DFT results

LiMnB2O5 (P21/c) was studied in r²SCAN+U, where its compression modulus equals 66 GPa.

Nb$_{4}$GaC$_{3}$ (#194) was studied in r²SCAN, where its volume per atom equals 13 Å3/atom.

Within r²SCAN, the (10-12) face of ScHf$_{2}$N$_{3}$ (#164) is found to have a ΔE_H* (r2SCAN) of -0.654 eV.

Within r²SCAN, Zr$_{3}$TaZn$_{8}$ (#160) is found to have a magnetic moment per atom of 0.0 Bohr magnetons per atom.

The (100) face of Ti$_{7}$NbN$_{8}$ (#225) was studied in r²SCAN+rVV10, where its surface energy equals 1.8 J/m2.

Within r²SCAN, the (310) surface of Cd3BeTe4 (P-43m) (remark: perhaps lowered by a distortion) is found to have a surface energy of 0.4 J/m2.

Within r²SCAN, Ta8Zn (I4/mmm) is found to have a volume per atom of 18 Å3/atom.

Within r²SCAN+rVV10, against HSE06's band edges, N on O's site in KNaO (P4/nmm) is found to have a depth of the defect's deepest level from the nearer band edge of 1.10 eV, a donor depth below E$_{c}$ of 2.96 eV and an acceptor transition level of the dopant relative to the valence-band maximum of 2.85 eV.

Sc$_{2}$Co (#140) was studied in r²SCAN+rVV10, where its compression modulus equals 77 GPa.

CsCu$_{3}$Te$_{3}$ (#63) was studied in r²SCAN, where its enthalpy of formation equals -0.4 eV atom⁻¹.

The (10-11) face of InMo$_{6}$S$_{8}$ Chevrel phase was studied in r²SCAN, where its work function equals 4.9 eV.

Within r²SCAN, the (11-1) face of Zr$_{8}$N$_{5}$ (#12) is found to have a surface energy of 2.1 J/m2.